First-principles data

At the r²SCAN with spin-orbit coupling in second variation level, TaFe (space group R-3m) shows an orbital contribution μ_L to the moment of the most magnetic atom in r²SCAN of 0.035 μB.

At the r²SCAN with spin-orbit coupling in second variation level, Mn3Co (space group Cmcm) shows an orbital contribution μ_L to the moment of the most magnetic atom in r²SCAN of 0.005 μB.

At the r²SCAN with spin-orbit coupling in second variation level, W₂FeB₂ (space group P4/mbm) shows an orbital contribution μ_L to the moment of the most magnetic atom in r²SCAN of 0.123 μB.

At the r²SCAN with spin-orbit coupling in second variation level, Li₃Ni₄Cu (space group Pmna) shows an orbital contribution μ_L to the moment of the most magnetic atom in r²SCAN of 0.039 μB.

At the r²SCAN with spin-orbit coupling in second variation level, Fe₃Ni₁₂Zn (space group P4/mmm) shows an orbital contribution μ_L to the moment of the most magnetic atom in r²SCAN of 0.044 μB.

According to r²SCAN with spin-orbit coupling in second variation, Mn₄FeGe₃ (space group P-31m) has an orbital contribution μ_L to the moment of the most magnetic atom in r²SCAN of 0.012 μB.

At the r²SCAN with spin-orbit coupling in second variation level, Ta₄MoFe (space group P4/mmm) shows an orbital contribution μ_L to the moment of the most magnetic atom in r²SCAN of 0.062 μB.

According to r²SCAN with spin-orbit coupling in second variation, Fe₇Co₂ (space group P-3m1) has an orbital contribution μ_L to the moment of the most magnetic atom in r²SCAN of 0.042 μB.